1. tetragonal AgGaGeSiP4 in I-4: r2SCAN+rVV10 compression modulus 91 GPa
2. tetragonal TiFeCo4Ge2 in I4_1/amd: phonons alone in PBEsol, with the spins held in order, at 300 K (remark: relaxed again to a c axis 11% longer than its try's) resistivity due to electron-phonon scattering at 300 K 93.50 μΩ-cm, phonon-limited electron mean free path at 300 K 2.6 nm